BiCuCs2Cl6 (P4/mmm) was studied in DFT-PBE, where its volume equals 31.5 Å³/atom.